DFT results

La2Cu2Pb [Cmmm] by r2SCAN => formation energy per atom -0.42 eV/atom
Cu2HfI6 [P2_1/c] by r2SCAN+rVV10 => formation energy per atom -0.65 eV/atom
Bi2Fe4O9 [Pbam] by r2SCAN => formation energy per atom -1.55 eV/atom
Zr2Nb2C3As [P63/mmc] by r2SCAN => formation energy per atom -0.84 eV/atom
Cs2Ba4Ag2Au21 [C2/m] by r2SCAN+rVV10 => formation energy per atom -0.39 eV/atom
RbZrTi4NbSi10Sb2 [Imm2] by r2SCAN => formation energy per atom -0.55 eV/atom
Hf2InN [P6_3/mmc] by r2SCAN => formation energy per atom -1.14 eV/atom
Bi2CoO6 [P42/mnm] by r2SCAN+U => formation energy per atom -1.09 eV/atom
PtGeTe [P2_13] by r2SCAN => formation energy per atom -0.48 eV/atom
iron(II) molybdate [P-43m] by HSE06 => formation energy per atom -1.79 eV/atom; vs experiment: FeMoO4 (phase not stated): formation enthalpy -1.861 eV/atom (298 K)
HfGeTe [P4/nmm] by r2SCAN+rVV10 => formation energy per atom -0.77 eV/atom
Ta15W48Cu [Im-3m], no spin by r2SCAN => formation energy per atom -0.05 eV/atom
TbRuAsO [P4/nmm] by r2SCAN => formation energy per atom -2.08 eV/atom
Ba4AsSe3 [I4/mmm] by r2SCAN+rVV10 => formation energy per atom -2.02 eV/atom
Ba2GdO3F [P4/nmm] by r2SCAN => formation energy per atom -3.40 eV/atom
La4GeTe4 [Cmce] by r2SCAN+D4 => formation energy per atom -1.69 eV/atom